DFT results

DFT (PBEsol) predicts that the (001) surface of Ti4Ir3 (P-1) (11.7 Å film) has an electronic density of states near the Fermi level (within about 0.2 eV) of 0.848 states/eV per atom.

DFT (PBEsol) predicts that Al2PdPtBa (Cmme, No. 67) (remark: doubtful: it relaxed to a cell whose proportions differ from the given one's by over 8%) has an electronic density of states near the Fermi level (within about 0.2 eV) of 0.627 states/eV per atom, a Hill shear modulus of 20.87 GPa, an aggregate Young's modulus Y (VRH) of 58.03 GPa, an elastic stiffness coefficient c11 of 116.0 GPa, an elastic stiffness coefficient c12 of 71.20 GPa and an elastic stiffness coefficient c13 of 75.39 GPa.

DFT (PBEsol) gives the (1 1 0) surface of AlAgAu2 (P4/mmm, No. 123) (8.7 Å thick film) (remark: doubtful) an electronic density of states near the Fermi level (within about 0.2 eV) of 0.330 states/eV per atom.

DFT (PBEsol) gives the (10-11) surface of Li3In2 (R-3m) (11.7 Å film) an electronic density of states near the Fermi level (within about 0.2 eV) of 0.318 states/eV per atom.

r2SCAN meta-GGA predicts that CsF2 (I4/mmm, No. 139) has an electronic density of states near the Fermi level (within about 0.2 eV) of 0.595 states/eV per atom and a mean carrier speed at the Fermi energy of 3.923 10⁵ m/s.

HSE06 hybrid DFT predicts that Mg6Pd2Cu (P-3m1) has an electronic density of states near the Fermi level (within about 0.2 eV) of 0.307 states/eV per atom.

DFT (PBEsol) gives V2AlTiC4 (C2/m, No. 12) an electronic density of states near the Fermi level (within about 0.2 eV) of 0.304 states/eV per atom, a Hill shear modulus of 191.4 GPa, an aggregate Young's modulus Y (VRH) of 467.5 GPa, a Poisson's ratio (Voigt–Reuss–Hill average) of 0.221, a polycrystalline P-wave velocity of 10.24 km/s and a transverse sound velocity vt of the polycrystalline aggregate of 6.125 km/s.

rev-vdW-DF2 gives the (1 0 1) surface of TiScP (P4/nmm, No. 129) (13.1 Å thick film) an electronic density of states near the Fermi level (within about 0.2 eV) of 1.152 states/eV per atom.